Crystal, Space group, System, Method, Remark, Result
orthorhombic Hf2GeN2O3, "Cmc2_1, #36", -, r2SCAN+rVV10, -, electron effective mass 1.07 m_0
cubic dinickel silicide, "Fm-3m, #225", "neutral Ni-site vacancy, 24-atom simulation cell, Ni-rich chemical potentials", PBE, -, defect formation energy 1.53 eV
(11-20) trigonal GaInN2 surface, "P3m1, #156", 8.4 Å thick layer, PET-MAD-S 1.6+D3(BJ) (machine-learned potential), -, E_surf 1.62 J/m2
(110) Heusler AlMn2V surface, -, 8.2 Å thick layer, LDA, doubtful, total magnetic moment per atom 0.71 Bohr magnetons per atom
cubic Na3SbO3, "I-43m, #217", "neutral O-site vacancy, 28 atoms per supercell, pure elements as reference", PBEsol, -, defect formation energy 4.35 eV
trigonal SnHfO4, "P-3m1, #164", "N dopant on an O site (next to 3 Sn), substitution level 1/16", MACE-MPA-0+D3(BJ) (machine-learned potential), -, substitutional energy 4.74 eV
(11-20) trigonal VNbN2 surface, "P3m1, #156", 4.6 Å thick layer, PBE, -, electron work function 3.40 eV
InGaSSe, R3m, "sheet, 2 layers", PBE0@PBE, -, theoretical direct band gap 2.614 eV